Calculated properties

At the PBEsol level, Hf₄Ti₈BiSb₃ (Cm) shows a N(E) within ~0.4 eV of E_F of 0.780 states/eV per atom and a ΔE_mix vs. Cmcm HfTi₂Sb and Cmcm HfTi₂Bi of 2.398 meV per atom.
At the r2SCAN+rVV10 level, Br substituting for Se (site 1 of 3) in Nb2W2S5Se3 (P1) (1 in 6) shows a cell length a of 3.300 Å, a lattice constant b of 5.714 Å, a unit-cell parameter c of 12.83 Å, a mean distance between the dopant and its 3 nearest neighbours of 2.604 Å and a relative change in volume per atom of -1.588 %.
According to r2SCAN+rVV10, Y substituting for Zr (14-fold site) in Zr3Pt5 (P4/mmm) (1 in 12) (remark: doubtful) has a substitution energy E_sub of 0.17 eV.
According to r²SCAN, Sb_{Si} (site 1 of 4) in Sn₄Si₄C₃Ge₅ (P1) (1 in 8) has a cell length a of 3.890 Å, a lattice constant b of 8.636 Å, a unit-cell parameter c of 10.13 Å, a mean distance between the dopant and its 4 nearest neighbours of 2.549 Å and a relative change in volume per atom of 2.693 %.